Simulation summary

Calculations on In₅AsSb₄ (R3m) with DFT (PBEsol) yield an elastic stiffness constant C33 of 82.66 GPa, an elastic stiffness constant C44 of 18.87 GPa, a VRH Poisson's ratio of 0.297, an empirically estimated Vickers hardness of 3.178 GPa, a longitudinal sound speed in the polycrystalline material of 3.587 km s⁻¹ and a polycrystalline transverse sound velocity of 1.928 km s⁻¹.
With GW (G0W0 from r²SCAN), we obtain for LaAuTe₂ (Pnnm) a calculated Eg (direct) of 2.048 eV.